First-principles data

When NiCuAg3 (Cm) is calculated with r2SCAN, the volume is 14.7 Å^3/atom.